Calculated properties

r2SCAN predicts that RbPt2 [Fd-3m] has a solar absorptance of a flat surface of 41 %, a localised surface plasmon Q factor (−ε1/ε2) for 633 nm light of 0.00, a reflectance at 633 nm of 58 %, a light transmittance τv of a layer of thickness 10 nm under daylight illumination of 20 %, a variation of reflectance R with polarisation at 633 nm of 0 points and an avg. imaginary dielectric constant from band-to-band transitions (800–2500 nm) of 20.4.
r2SCAN predicts that Ca2OsSiI [R3m] has a mean atomic volume of 26 Å3/atom.
r2SCAN gives NiHfSe2 [P3m1] a mean atomic volume of 19 Å3/atom.
HSE06 predicts that AlAsO4 [I-4] has a computed smallest direct gap of 6.58 eV, a density of 2.73 g/cm³ and an energy relative to competing phases of -123 meV per atom. As measured, AlAsO4 (trigonal, P3121) has a density of 3.25 g/cm³ (298 K).